First-principles data

Cd2AlPaO6 [P21/c]; r²SCAN; electronic dielectric permittivity εel (r2SCAN meta-GGA): 4.52
B1 NaF; TDDFT on the F centre (PBE0, in an embedded cluster); band-averaged optical absorption energy of the F centre calculated with TD-DFT: 4.37 eV; F-centre excitation energy (lowest band component, TD-DFT): 4.37 eV; F-center band splitting (TDDFT): 0.00 eV
trigonal Sc₅Pd₇K₅Te₁₉ [#156]; r2SCAN+rVV10; calculated density: 6.03 g/cm^3; decomposition energy ΔEd (compound minus competing phases): 31 meV atom⁻¹; atomisation energy per atom: 3.86 eV per atom; electronic DOS g(EF): 0.24 per eV per atom
NiTiO3 [C2/m]; r²SCAN; shear elastic modulus: 57 GPa; E: 151 GPa
cubic AgBa₂P [#225]; r2SCAN+rVV10; formation energy per atom: -0.79 eV per atom
tetragonal Zn₂₄Se₆S₁₇ [#119]; HSE; computed minimum direct band gap: 2.62 eV
KBaTaNb4O9 [P4mm]; r²SCAN; formation energy per atom: -2.72 eV per atom
Ta6NbPdSe [P4/nmm], (001) surface; rev-vdW-DF2; work function φ: 4.02 eV
orthorhombic MnO₂ [#62]; r2SCAN+rVV10; formation energy per atom: -2.07 eV per atom [experiment: MnO2 (Braunstein): formation enthalpy = -520 kJ/mol, or -1.8 eV/atom (298 K)]
BeAl4P4Se [Pmn21], carriers: holes; HSE06 with spin-orbit coupling where it matters, at 300 K; HSE06 hole DOS mass: 0.99 m_0
spinel Ga₂ZnO₄; G0W0@r2SCAN (with r2SCAN's spin-orbit coupling added); computed minimum direct band gap (G0W0+SOC): 5.23 eV; computed difference between the direct and fundamental band gaps (G0W0+SOC): 0.25 eV
monoclinic TiZrSr₂S₆ [#14]; r2SCAN+rVV10; computed minimum direct band gap: 0.89 eV
monoclinic WCs₂O₄ [#5]; r2SCAN+rVV10; formation energy per atom: -2.39 eV per atom
tetragonal Fe₂SrO₄ [#97]; r2SCAN+U; highest magnetic moment on any atom: 3.67 μB; spontaneous magnetization: 0.00 T; magnetic energy difference ΔE = E_other − EFM (lowest-energy other order): -171 meV per magnetic atom
monoclinic In₂CdCu₂Se₅ [#8]; r2SCAN+rVV10; computed band gap: 0.00 eV
rhombohedral Hf₂MgLi₂N₄ [#166]; r2SCANh; computed minimum direct band gap: 3.55 eV; computed band gap including spin-orbit coupling: 2.52 eV; calculated density: 7.98 g/cm^3; decomposition energy ΔEd (compound minus competing phases): 9 meV atom⁻¹
orthorhombic AuPdIr₃Mn₂ [#65]; r²SCAN; net magnetization: 0.00 μ_B/atom
orthorhombic Rb₂WO₃F₄ [#36]; HSE; computed band gap: 5.03 eV
tetragonal AgIr₂P₂Cl [#129]; r²SCAN; bulk modulus B: 57 GPa
Ti8TaW11N20 [Pm]; r²SCAN; formation energy per atom: -1.08 eV per atom
hexagonal NiCoGe [#194], neutral Ni-site vacancy (VNi); r²SCAN; change in total supercell magnetisation on introducing a vacancy: 0.10 μB
triclinic SnCd₇Mg₁₆Se₈S₁₆ [#1]; HSEsol; atomic volume: 24.3 Å^3/atom
monoclinic Ti₂Cu₃LiO₆ [#12]; HSE; atomic volume: 11.2 Å^3/atom
ZrRuTe [F-43m], (331) surface; r²SCAN (remark: may be polar); E_surf: 1.57 J/m²